PET-OMat-S (machine-learned potential) run on ordered Ta0.5Nb0.5N(010) surface (Imm2), 4.3 Å film finished: surface energy = 3.12 J/m²